We ran r2SCAN meta-GGA on Ti₂V₄Fe₃C₃ (C2/c, #15) and found that its states at the Fermi level is 0.56 per eV per atom.